optB86b-vdW on r2SCAN geometries gives dissolved Zn in Ta2N (P-31m) (rich limits set by the pure elements or spontaneous vacancies, ignoring other compounds) (remark: the same calculation in r2SCAN missed its lab check) an activation energy for Ta-vacancy-mediated diffusion at equilibrium under Ta-rich conditions, referenced to the most stable site of 5.97 eV and a N-rich equilibrium activation enthalpy of diffusion via V_Ta, with its most stable site as the zero of energy of 4.42 eV.
DFT-r2SCAN gives Zn solute in TaN (No. 189) (chemical potentials bounded by the elemental phases or spontaneous vacancy formation, competing compounds not considered) (remark: this method missed its lab check; may not be converged with the cell's size; this route is in doubt) an activation energy for Ta-vacancy-mediated diffusion at equilibrium under Ta-rich conditions, referenced to the most stable site of 6.85 eV and a N-rich equilibrium activation enthalpy of diffusion via V_Ta, with its most stable site as the zero of energy of 4.15 eV.